First-principles data

| Crystal | Space group | Case | Functional | Remark | Result |
|---|---|---|---|---|---|
| YSi | Cmcm | randomly placed Y atoms on Si sites, 6.2 per 100 lattice sites, or 12% of the Si sites | DFT (PBEsol) | - | minimum interatomic distance r_min for Si-Si pairs 2.39 Å; minimum Si–Y nearest-neighbor distance 2.71 Å; minimum interatomic distance r_min for Y-Y pairs 2.82 Å |
| AlH2 adsorbed on Al/Ru-terminated RuAl(110) | - | - | r2SCAN+rVV10//rev-vdW-DF2 | the same calculation in rev-vdW-DF2 missed its lab check; the slab's lower magnetic state isn't used | formation energy relative to Al(s) and H2(g) -2.01 eV |